Calculated properties

| formula | symmetry | functional | V/N [A^3/atom] |
|---|---|---|---|
| LiNbO3-type ZnGeO3 | R3c | LDA | 9 |